First-principles data

Si in Fd-3m, No. 227, sheared along [11-2] on (111) with all other stress components relaxed to a constant 2 GPa hydrostatic tension, stress and strain in excess of their hydrostatic values
functional: DFT (r2SCAN)
remark: on a k-mesh that may miss the band edges
calculated band-gap energy under 0% shear deformation: 0.83 eV
calculated band-gap energy under 1.4% shear deformation: 0.70 eV
calculated band-gap energy under 3.5% shear deformation: 0.50 eV
calculated band-gap energy under 7% shear deformation: 0.16 eV
calculated band-gap energy under 10.5% shear deformation: 0.00 eV
calculated band-gap energy under 14% shear deformation: 0.00 eV